First-principles data

non-crystalline Hf0.82La0.13Sr0.05O1.885; r²SCAN+rVV10 (remark: a learned potential made the glass); density 8.694 g/cm³; Young's modulus 132 GPa; mean coordination of the cations 6.53; mean bond length 2.192 Å; formation energy -3.73 eV/atom
non-crystalline Mg0.5Si0.36Y0.14O1.43; hybrid DFT (HSE06) (remark: a learned potential made the glass); calculated gap with tail states 5.35 eV
non-crystalline Si0.81Ba0.19O1.81; r²SCAN+rVV10 (remark: a learned potential made the glass); density 2.976 g/cm³; Young's modulus 60.1 GPa; mean coordination of the cations 4.62; mean bond length 1.986 Å; formation energy -3.05 eV/atom
non-crystalline Se91Si9; r²SCAN+rVV10 (remark: a learned potential made the glass); density 4.001 g/cm³; Young's modulus 12.2 GPa; mean coordination 2.17; mean bond length 2.339 Å; formation energy -0.0374 eV/atom
non-crystalline Sn0.56Zn0.44O1.56; r²SCAN with HSE06's shift (remark: a learned potential made the glass); refractive index at 633 nm 2.084
non-crystalline Zn0.35Si0.33B0.32O1.49; r²SCAN with HSE06's shift (remark: a learned potential made the glass); calculated Tauc gap 4.87 eV; refractive index at 633 nm 1.601
amorphous Al38Si33La29 oxide; hybrid DFT (HSE06) (remark: a learned potential made the glass); calculated gap with tail states 5.64 eV
non-crystalline As7Ge19Se52Si22; r²SCAN with HSE06's shift (remark: a learned potential made the glass); refractive index at 1550 nm 2.654
amorphous Sn60Ga28In12 oxide; r²SCAN with HSE06's shift (remark: a learned potential made the glass); calculated Tauc gap 2.36 eV; refractive index at 633 nm 2.045
non-crystalline Ge27Sb18Te55; r²SCAN with HSE06's shift (remark: a learned potential made the glass); refractive index at 1550 nm 4.708
non-crystalline Ta0.59Y0.22Al0.19O2.09; r²SCAN with HSE06's shift (remark: a learned potential made the glass); calculated Tauc gap 4.86 eV; refractive index at 633 nm 2.005
amorphous Hf43Zr35Al22 oxynitride with 6% N; DFT (r2SCAN) (remark: a learned potential made the glass); static dielectric constant 18.4